ZrAl2Sn [Pmm2] by DFT-LDA => D(E) averaged from about 0.2 eV below to about 0.2 eV above EF 0.418 states/eV per atom
strontium titanium niobium oxide Sr2TiNbO6 [No. 123], -1% (001) biaxial strain by rev-vdW-DF2 => D(E) averaged from about 0.2 eV below to about 0.2 eV above EF 0.196 states/eV per atom
W2Nb3 intermetallic [No. 69] by r2SCAN+rVV10 => D(E) averaged from about 0.2 eV below to about 0.2 eV above EF 0.818 states/eV per atom
zirconium titanium palladium silicide Zr2TiPdSi4 [No. 6], +4.5% uniaxial deformation along [001], cell otherwise fixed by SCAN => D(E) averaged from about 0.2 eV below to about 0.2 eV above EF 0.388 states/eV per atom
TiAg intermetallic [No. 187], under 7.5 GPa pressure by PW91+SOC => D(E) averaged from about 0.2 eV below to about 0.2 eV above EF 1.187 states/eV per atom, ⟨vF⟩ 2.783 10⁵ m/s
yttrium orthoferrite (YFeO3) [No. 167] by DFT (PBEsol) => D(E) averaged from about 0.2 eV below to about 0.2 eV above EF 0.676 states/eV per atom, near-EF spin polarization -66.70 %, largest single-site spin moment (m_max) 2.399 Bohr magnetons
Ta2Nb3CN4 [I4/mmm] by r2SCAN meta-GGA => D(E) averaged from about 0.2 eV below to about 0.2 eV above EF 0.392 states/eV per atom
zirconium aluminum nitride Zr2AlN [No. 194], -2% (0001) biaxial strain by DFT (PBEsol) => D(E) averaged from about 0.2 eV below to about 0.2 eV above EF 0.395 states/eV per atom
molybdenum nickel silicide MoNiSi4 [No. 166], under 2.5 GPa pressure by WC (remark: doubtful) => D(E) averaged from about 0.2 eV below to about 0.2 eV above EF 0.246 states/eV per atom
AuCu3-type LaPd3 by SCAN (remark: doubtful) => D(E) averaged from about 0.2 eV below to about 0.2 eV above EF 0.226 states/eV per atom
sodium scandium niobium oxide NaScNb2O6 [No. 123] by LAK => D(E) averaged from about 0.2 eV below to about 0.2 eV above EF 0.552 states/eV per atom
metallic lithium (Li) [No. 229] by DFT (PBEsol) => D(E) averaged from about 0.2 eV below to about 0.2 eV above EF 0.474 states/eV per atom, ⟨vF⟩ 8.413 10⁵ m/s
rubidium graphite (RbC8) [No. 191], -3% (0001) biaxial strain by r2SCAN+D3(BJ) (remark: doubtful) => D(E) averaged from about 0.2 eV below to about 0.2 eV above EF 0.209 states/eV per atom
niobium metal (Nb) by DFT-LDA => D(E) averaged from about 0.2 eV below to about 0.2 eV above EF 1.474 states/eV per atom, ⟨vF⟩ 5.739 10⁵ m/s
WMo [R3] by AM05 => D(E) averaged from about 0.2 eV below to about 0.2 eV above EF 0.487 states/eV per atom
barium cerium molybdenum selenide Ba2CeMoSe6 [No. 123] by DFT (PBEsol) => D(E) averaged from about 0.2 eV below to about 0.2 eV above EF 0.524 states/eV per atom
AgAl intermetallic [No. 187], +0.8% (0001) biaxial strain by SCAN => D(E) averaged from about 0.2 eV below to about 0.2 eV above EF 0.245 states/eV per atom, ⟨vF⟩ 9.785 10⁵ m/s, ΔE vs. the undeformed cell 0.888 meV atom⁻¹, direction-averaged in-plane stress σip (positive for tension) 1.335 GPa
RuCo7 intermetallic [No. 38], uniaxial strain ∥ [010]: -1% by DFT (PBE) => D(E) averaged from about 0.2 eV below to about 0.2 eV above EF 1.100 states/eV per atom, near-EF spin polarization -27.89 %, largest single-site spin moment (m_max) 1.657 Bohr magnetons, ΔE vs. the undeformed cell 1.306 meV atom⁻¹, uniaxial tensile stress (negative in compression) -3.396 GPa
hafnium monocarbide (HfC) [No. 194], starting from the NiAs-type structure by r2SCAN meta-GGA => D(E) averaged from about 0.2 eV below to about 0.2 eV above EF 0.201 states/eV per atom, ⟨vF⟩ 5.015 10⁵ m/s, Hill-averaged shear modulus GH 145.3 GPa, isotropic Young's modulus in the Voigt–Reuss–Hill (VRH) scheme 358.7 GPa, total energy with respect to the NaCl-type structure 547.2 meV atom⁻¹, isotropic Poisson ratio (VRH) 0.234 [lab value: HfC (Fm-3m): shear modulus = 179 GPa (ceramic, 298 K, self-bonded sintered compact), Young's modulus = 460 GPa, Poisson's ratio = 0.18 (298 K)]
cobalt palladium silicide CoPd2Si6 [No. 71] by DFT (PBE) => D(E) averaged from about 0.2 eV below to about 0.2 eV above EF 0.234 states/eV per atom
LiPt6Pd intermetallic [No. 123], -3% uniaxial deformation along [001], cell otherwise fixed by rSCAN => D(E) averaged from about 0.2 eV below to about 0.2 eV above EF 0.938 states/eV per atom
copper zinc lead sulfide Cu2ZnPbS4 [No. 82] by DFT (PBEsol) (remark: doubtful) => D(E) averaged from about 0.2 eV below to about 0.2 eV above EF 0.249 states/eV per atom
manganese(II) selenide (MnSe) [No. 129], in the unit cell of FeSe by DFT-LDA => D(E) averaged from about 0.2 eV below to about 0.2 eV above EF 0.672 states/eV per atom, ⟨vF⟩ 2.543 10⁵ m/s, near-EF spin polarization -4.75 %, largest single-site spin moment (m_max) 1.258 Bohr magnetons
TaAg2 [I4/mmm], at 9 GPa by AM05 => D(E) averaged from about 0.2 eV below to about 0.2 eV above EF 0.628 states/eV per atom, ⟨vF⟩ 6.356 10⁵ m/s